Compound; Case; Method; Remark; Energy of the molecule beside the bond before it reacts (relative to the free gas and the empty glass) [eV]
amorphous SiCN:H dielectric whose H atomic fraction is 39% (represented by Si36N22C28H54); reaction Si-CH3 + H2 → Si-H + CH4 of one molecule with one Si-CH3 bond, a single 1.85 Å bond, picked for its low product energy, between the attacked Si (bound to 2 N, 2 C) and the leaving C (bound to 3 H, 1 Si, angles to the bond 108°, 110°, 114°); r2SCAN on r2SCAN+rVV10 geometries; "not checked against measurements; the glass is a bond-switching model"; 0.04
amorphous SiCN:H dielectric whose H atomic fraction is 21% (represented by Si46N32C26H28); reaction Si-N + HF → Si-F + H-N of one molecule with one Si-N bond, single site selected for low ETS, d(Si–N) = 1.77 Å, attacked Si bonded to 1 H + 3 N, leaving N to 3 Si, ∠Si–N–Si = 113° and 116° from this bond; r2SCAN+rVV10; "not checked against measurements; the glass is a bond-switching model; this glass's gap and easiest reactions may be those of defects"; -0.54